First-principles data

silver mercury vanadium oxide (AgHgVO₄) (Pc) by r²SCAN -> ΔE_f -1.39 eV per atom
RbLiSiP2 (Cccm) by r²SCAN+rVV10 -> ΔE_f -0.67 eV per atom
K-Pd-Bi compound K₂PdBi₂ (Cmmm) by r²SCAN+rVV10 -> ΔE_f -0.36 eV per atom
LiLu₂SbO₆ (P1) by HSE06 -> ΔE_f -2.69 eV per atom